formula	symmetry	case	method	remark	result
bare monoclinic ZrO2(-111)	-	surface Zr atom (bonded to 6 O, and to Cl of the adsorbate; 1.3 Å below the adsorbate-free surface's top heavy atom; one of 4 alike) beside reacted WCl6 (split into Cl5W (on O and Zr) and Cl (on Zr)), coverage 0.75 per nm²	r2SCAN on r2SCAN+rVV10 geometries	other products may be lower	Bader charge of Zr (ground state) 2.62 e; Bader charge of Zr (with the core hole, counting its charge) 2.65 e; range of the initial-state Zr 3d5/2 shifts over the like atoms (highest less lowest) 0.46 eV
adsorbed Co monomer at a type-B step (triangular microfacet) on Ag(111)	-	-	transition-state theory on RPBE with r2SCAN+rVV10's prefactor	the same calculation in r2SCAN+rVV10 missed its lab check on barriers; only a scale, as the barrier is under 3 kT	rate per path of hopping on the terrace (25 °C) 2.3e+11 s⁻¹; rate per path of hopping on the terrace (100 °C) 3.6e+11 s⁻¹; rate per path of hopping on the terrace (250 °C) 6e+11 s⁻¹; rate per path of hopping on the terrace (400 °C) 8e+11 s⁻¹
diffusion of the pair of substitutional Zn and a vacancy on Si sites along the (211) twin boundary in C11b MoSi2	-	-	RPBE	not checked against measurements	migration barrier (along [1-20]) 1.54 eV; migration barrier (along [21-5]) 1.54 eV; migration barrier in the easiest direction minus the bulk's 0.95 eV
an N dangling bond (backed by two Si and one Al) near the interface of Si3N4 on the polar faces of Al0.25Ga0.75N	-	1.2 Å into the amorphous Si3N4 from interface 1, the metal face, (0001), of Al0.25Ga0.75N against Si3N4, total charge 0, reaction: N-H → bare N + H on a nearby anion	r2SCAN + transition-state theory with a kT/h prefactor	one path at one site in one model; not checked against measurements	log10 of the zero-point-corrected forward rate per second (at 125 °C) 6.0; log10 of the zero-point-corrected forward rate per second (at 400 °C) 9.0; log10 of the zero-point-corrected reverse rate per second (at 125 °C) 5.3; log10 of the zero-point-corrected reverse rate per second (at 400 °C) 8.6
beta-Ga₂O₃	C2/m	Ta atom occupying a Ga lattice site (Ta_Ga), Ga sublattice position coordinated by 6 O atoms, mean separation 2.00 Å, total spin magnetization 0 μB (charge state +2), 1 μB (charge state +1)	DFT (r2SCAN)	one charge would lose its carrier to a band; the host also self-traps holes; such values missed their lab check	emission width at 0 K (hole capture at charge +1) 0.56 eV
pristine Rh(111) slab	-	band of the symmetric Rh-N stretch of NH bonded to N and two Rh (mixed with the skeletal bend at NH bonded to N and two Rh; skeletal bend at Rh bonded to N and 9 Rh; one mode per cell) at the reacting site after the step N2H4 → NHNH2* + H* (N2H4 dissociates at a bond to H), 1.0 nm² supercell	rev-vdW-DF2	not checked against measurements; the product may have lower forms	infrared intensity (per cell, field normal to the surface) 0.3 km/mol
OH-terminated α-cristobalite SiO₂(101) bearing 4.9 single Si–OH groups per square nanometer	-	Hf atom (in a molecule with no bond to the surface; bonded to 12 C) of intact adsorbed HfCp2Me2, surface coverage 0.61 nm⁻²	r2SCAN ΔSCF on r2SCAN+rVV10 geometries	its lab check passed, but had no case like this; its calibration, in a metal, may not carry over; less sure for a transition metal in a compound	core-level Hf 4f7/2 binding energy (from the vacuum level of the adsorbate-free surface, calibrated to one measured line) 20.74 eV
Al diffusion along the coincidence interface of Cu(111) with bcc Ta(110)	-	commensurate 14:10 supercell, rotated 10.2°, with Ta strained 3.1%/-2.7%	RPBE	the same calculation in r2SCAN missed its lab check; an idealized interface; may depend on the cell's width	migration barrier of the pair of substitutional Al and a vacancy on Cu sites (along [-101]) 0.91 eV; migration barrier of the pair of substitutional Al and a vacancy on Cu sites (along [1-21]) 0.91 eV
charge-compensated Ga-doped tetragonal Hf₀.₇₅Zr₀.₂₅O₂ (P42/nmc) with Ga on 12.5% of cation sites and vacancies on 3.12% of O sites	-	zero stress, one Hf₂₁Zr₇Ga₄O₆₂ special quasirandom structure (SQS)	hybrid DFT (HSE06)	not checked against measurements; the tetragonal cell is distorted, and is tetragonal only on average	shortest edge of the pseudocubic cell 5.045 Å; middle edge of the pseudocubic cell 5.089 Å; longest edge of the pseudocubic cell 5.136 Å
reaction [Pt(C₃H₂O₄)(H₂O)₂] + C₃H₂O₄²⁻ ⇌ [Pt(C₃H₂O₄)₂]²⁻ + 2 H₂O in aqueous solution	-	ligand, in any protonation state: malonate	r2SCAN-D4/SMD//B3LYP-D4 with no outer waters	the same calculation in ωB97M-V/SMD missed its lab check; the method's mean absolute error on like measurements is 10.1 log units; a structure keeps a stray imaginary mode	log10 of the binding constant at 25 °C 19.2
bare Cu(111)	-	ordered monolayer of the alcohol C10H5F17O (R-OH → RO* + ½ H2, R = 1H,1H,2H,2H-perfluorodecyl), 3.64 molecules per nm², 2 per cell	BEEF-vdW on rev-vdW-DF2 geometries	this kind of calculation missed its lab check; such changes were mostly too negative	change in work function on coating 0.89 eV
wurtzite AlN	P63mc	O on N's site next to O on N's site, charge -1, spin 1/2, about C1 symmetry, nucleus: Al with 3 N at 1.94 to 1.98 Å and 1 Al at 2.54 Å, 3.0 Å from the atom with the most spin	PBEsol on HSE06 geometries	this charge is never the stable one; the isotropic part lacks core polarization	isotropic ²⁷Al hyperfine coupling a -31.7 MHz; axial ²⁷Al hyperfine coupling b (A∥ = a + 2b) 10.4 MHz
amorphous As2Se3	-	reaction As-Se + H2 → As-H + H-Se of one molecule with one As-Se bond, at one 2.46 Å bond picked as typical, with the attacked As bonded to 3 Se, and the leaving Se to 1 Se and 1 As at an angle of 108° to the bond	rev-vdW-DF2 on r2SCAN+rVV10 geometries	barely checked against measurements; a learned potential made the glass; other bonds change too; probably about 0.2 eV too low, to judge by coupled cluster on molecules	transition-state energy (relative to the free gas and the empty glass) 1.68 eV; activation barrier (from the molecule's lowest state beside the bond) 1.10 eV
an O vacancy with added 2 H near the interface of amorphous HfO2 on amorphous SiO2	-	5.5 Å into the amorphous HfO2 from interface 1	DFT (r2SCAN)	one site in one model; not checked against measurements	binding energy (positive if bound) relative to 2 separate atoms of interstitial H 3.8 Å into the amorphous HfO2 (Fermi level at the CBM of amorphous HfO2) 0.00 eV
SiH₂CH₃ on the Si-terminated IrSi(011) surface (axes b < a < c) with a precoverage of 7.6 Si per nm²	-	1.57 nm² surface supercell	rev-vdW-DF2	-	shortest bond from adsorbate Si to surface Si 2.36 Å; C-H bond length within the adsorbate 1.10 Å; C-Si bond length within the adsorbate 1.88 Å; Si-H bond length within the adsorbate 1.50 Å
elementary step HCHO* → HCO* + H* on C₂H₅-covered Ru(0001) with 5.9 preadsorbed C₂H₅ per nm²	-	1.02 nm² surface supercell	harmonic transition-state theory on RPBE//rev-vdW-DF2	any barrier to entering the layer is left out	log10 of the reaction probability per collision from the gas (300 °C, if the layer doesn't block it) -7.5
a 6-layer stack of BN in Ab Ca Ab Bc Ab Bc stacking	-	sites lettered from the bottom, anions in capitals	rev-vdW-DF2 with spin-orbit coupling	not checked against measurements	share of the conduction band minimum on layer 5 from the bottom 15 %; share of the conduction band minimum on layer 6 from the bottom 4 %
Ca-Ti co-doped wurtzite Al₀.₆₇Sc₀.₃₃N with 8.33% Ca and 8.33% Ti on the cation sites	-	zero stress, one Al₂₄Sc₁₆Ti₄Ca₄N₄₈ special quasirandom structure (SQS), single-domain	DFT (PBEsol)	the same calculation in r2SCAN+rVV10 missed its lab check; uncertain, as one strain is very soft	piezoelectric constant d31 -26.3 pm/V; piezoelectric constant d15 -2.1 pm/V
reaction W(CH3)6(g) + 2 SiH3CH3(g) → WSi2(s) + C2H6(g) + 6 CH4(g)	-	-	CCSD(T) with measured sublimation enthalpies and rev-vdW-DF2's formation energy of the solid	-	reaction enthalpy at 298 K -8.63 eV
surface-hydroxylated m-HfO₂(001) (7.6 OH_br/nm²)	-	N atom (in C2H6HfN; bonded to 2 C and Hf) of the adsorbed product of the step O-H* + (O)2Hf(NMe2)2* → (O)3Hf(NMe2)* + HNMe2 (earlier: Hf(NMe2)4 binds at O-H and loses NMe2 as HNMe2, then the grafted group loses NMe2 as HNMe2 to another O-H), surface coverage 0.95 nm⁻²	r2SCAN ΔSCF on r2SCAN+rVV10 geometries	its lab check passed, but had no case like this; the product may have lower forms	core-level N 1s binding energy (from the vacuum level of the adsorbate-free surface, calibrated to one measured line) 402.35 eV
(110)-oriented silicon with hydrogen surface termination outside the reaction site	-	band of the antisymmetric Si-Cl stretch of Cl bonded to Si (2 modes per cell) at the reacting site after the step SiCl4(g) → SiCl3* + Cl* (at two bonded surface atoms (bare Si and bare Si)), 1.3 nm² supercell	r2SCAN+rVV10	the product may have lower forms	harmonic wavenumber (intensity-weighted mean) 564 cm-1; harmonic wavenumber with D in place of H 564 cm-1
Ge4SeS3	P-1	P on S's site, an ordered alloy, on the 2i site with 3 Ge neighbours at a mean 2.44 Å	hybrid DFT (HSE06)	may be too deep; a charge may not be stable; a less sure level; not checked against measurements	transition level above valence band (+1/0) 0.01 eV; transition level below conduction band (+1/0) 1.63 eV
rutile O₂Ti	P4₂/mnm	Ag atom occupying a Ti lattice site (Ag_Ti), charge -2, spin 1/2, about C2h symmetry, nucleus: O with 2 Ti at 1.81 to 1.85 Å and 1 Ag at 2.30 Å, 2.3 Å from the atom with the most spin, mean of 2 alike	DD-PBE0 on HSE06 geometries	-	isotropic ¹⁷O hyperfine coupling a -2.82 MHz; axial ¹⁷O hyperfine coupling b (A∥ = a + 2b) -4.18 MHz; net spin on the atom (in its Voronoi cell) 0.021 electrons
alpha-Al₂O₃	-	F atom occupying an O lattice site paired with a Zr atom occupying an Al lattice site (F_O–Zr_Al), charge -1, spin 1/2, about C1 symmetry, nucleus: Al with 5 O at 1.89 to 2.05 Å, 3.06 Å from the atom with the most spin	hybrid DFT (HSE06)	the isotropic part lacks core polarization	principal ²⁷Al hyperfine value (smallest in size) -31.7 MHz; principal ²⁷Al hyperfine value (middle in size) -37.7 MHz; principal ²⁷Al hyperfine value (largest in size) -42.0 MHz
zinc-blende Si₀.₅Ge₀.₅	F-43m	P atom occupying a Ge lattice site paired with a Sb atom occupying a Si lattice site (P_Ge–Sb_Si), an ordered alloy, charge +1, spin 1/2, about C3v symmetry, nucleus: Si with 4 Ge at 2.39 to 2.40 Å, 9.64 Å from the atom with the most spin, mean of 3 alike	DD-PBE0 on HSE06 geometries	rough, as it's sensitive to the k-mesh; the isotropic part lacks core polarization	isotropic ²⁹Si hyperfine coupling a -18.4 MHz; axial ²⁹Si hyperfine coupling b (A∥ = a + 2b) -0.24 MHz
tetragonal N₂TaTi	I4₁/amd	vacancy-assisted Ag migration, alloy with ordered site occupancy, diffusing atom at a N lattice site, forming a pair with a missing N atom	PBEsol on r2SCAN geometries	the same calculation in r2SCAN missed its lab check; diffusion in real samples may be far faster	activation energy of diffusion with equilibrium vacancies (against N2) 4.74 eV
monoclinic P21/c HfO₂ co-doped with Ba (6.25%) and W (6.25%) on the cation sublattice	-	zero stress, one Hf₂₈Ba₂W₂O₆₄ special quasirandom structure (SQS)	DFT (PBEsol)	not checked against measurements	mean optical permittivity 5.06
a-In–Ga–Zn–O with cation ratio In:Ga:Zn = 2:1:3	-	In atom (bonded to 6 O; 3.67 Å from the defect) at interstitial H (charge -1; as H on metal; nearest metals Zn at 1.7 Å, In at 1.9 Å, Zn at 2.9 Å, Zn at 3.4 Å and Ga at 3.5 Å)	DFT (r2SCAN)	such values missed their lab check, which had only other elements; a learned potential made the glass; usually not the lowest form at this charge; includes a lasting rearrangement of the glass	quadrupole coupling C_Q of ¹¹⁵In -115 MHz; field-gradient asymmetry η 0.39
hexagonal La2O3	P-3m1	F on O's site next to a vacancy of La, charge -3, spin 1/2, on the O site with 4 La at a mean 2.39 Å, about Cs symmetry, nucleus: La with 7 O at 2.33 to 2.70 Å, 3.87 Å from the atom with the most spin, mean of 2 alike	hybrid DFT (HSE06)	hardly checked against measurements for such a metal; the orbital term is left out, and may be large; the isotropic part lacks core polarization	isotropic ¹³⁹La hyperfine coupling a 17.8 MHz; axial ¹³⁹La hyperfine coupling b (A∥ = a + 2b) -0.29 MHz
Ge(111) surface with each topmost Ge atom bonded to one H atom	-	etch step (*Ge)GeHCl2 + HF(g) + H2O(g) → *GeH + GeHCl2F(g) + H2O(g) (HF breaking the last Ge-Ge back bond, with H2O as the proton's relay), 1.25 nm² supercell	HSE06-D3(BJ)//r2SCAN+rVV10	its k-points omit Γ, so the gap may be too wide	theoretical gap of the thin slab with its surface states (before the step) 1.82 eV; highest occupied level of the slab (before the step, relative to vacuum) -5.32 eV; lowest unoccupied level of the slab (before the step, relative to vacuum) -3.50 eV; theoretical gap of the thin slab with its surface states (after the step, with any gaseous product gone) 1.82 eV; highest occupied level of the slab (after the step, with any gaseous product gone, relative to vacuum) -4.86 eV; lowest unoccupied level of the slab (after the step, with any gaseous product gone, relative to vacuum) -3.04 eV
the reaction CH3CH(CH3)NC(CH3)N* → CH3C(CH3)NC(CH3)N* + H* on Al/Ni-terminated NiAl(110) precovered with 12.8 Al per nm²	-	0.94 nm² cell	RPBE//rev-vdW-DF2	not checked against measurements; the surface itself rearranges	reaction energy (each species adsorbed separately) 1.40 eV
amorphous InGaO_x (In/Ga = 1/2)	-	O atom (bonded to 2 In and 1 Ga; 2.79 Å from the defect) at an O vacancy holding two H (charge 0; as two H on metals; the missing O was bonded to 1 In and 2 Ga; nearest metals Ga at 2.0 Å, Ga at 2.2 Å, In at 2.3 Å, Ga at 2.8 Å and Ga at 3.5 Å)	DFT (r2SCAN)	such values missed their lab check; a learned potential made the glass	quadrupole coupling C_Q of ¹⁷O 4.66 MHz; field-gradient asymmetry η 0.89